DFT results

| formula | symmetry | system | theory | result |
|---|---|---|---|---|
| Ga4BAs5 | I-4m2 | +2% uniaxial strain along [100], other dimensions held | CHGNet 0.3.0 (machine-learned potential) | energy relative to the unstrained cell 1.284 meV/atom; uniaxial stress, positive in tension 0.928 GPa |
| KNaCu2Se2 | P-3m1 | (0001)-plane biaxial strain: -2% | PET-OMAD-S+D3(BJ) (machine-learned potential) | energy relative to the unstrained cell 9.076 meV/atom; mean in-plane stress, positive in tension -3.814 GPa |